Within r²SCAN+rVV10 shifted to the HSE06 gap, monoclinic Rb3HBrCl (P21/m, #11) is found to have a lowest photon energy with direct absorption coefficient α_dir ≥ 1 μm⁻¹ of 4.82 eV, a calculated absorption edge offset above Eg of 0.44 eV, a lowest photon energy with direct absorption coefficient α_dir ≥ 10 μm⁻¹ of 4.90 eV, a direct absorption coefficient at 589 nm of 0.00 per μm and a η_max of an ideal 0.5 μm thick solar cell (direct transitions only) of 0.0 %. Within r²SCAN+U, triclinic ScZrV2O6 (P1, #1) is found to have a mean atomic volume of 11 Å³ per atom. orthorhombic Sr3Zn9In2 (Immm, #71) was studied in DFT (r2SCAN), where its mean atomic volume equals 21 Å³ per atom. Within DFT (r2SCAN), orthorhombic MoCr (Imma, #74) is found to have an average QTAIM charge of Mo of -0.24 e and an average QTAIM charge of Cr of 0.24 e. Within DFT (r2SCAN), hexagonal MgCu2Ga (P63/mmc, #194) is found to have a real relative permittivity (n² − k²) at 633 nm of -3.0 and a dielectric loss factor ε″ at 633 nm wavelength of 23. Within DFT (r2SCAN), La2Pt2Ga (C2/c) is found to have an average QTAIM charge of La of 1.44 e, an average QTAIM charge of Pt of -1.33 e and an average QTAIM charge of Ga of -0.22 e. Ba8Zr3Sb4O24 (I4/mmm) was studied in DFT (r2SCAN), where its minimum Sb–O interatomic distance equals 1.90 angstrom, its minimum Zr–O interatomic distance equals 2.09 angstrom and its minimum Ba–O interatomic distance equals 2.76 angstrom. Within r²SCAN+rVV10, triclinic Mg2In2Bi3 (P-1, #2) is found to have a bulk modulus K of 38 GPa.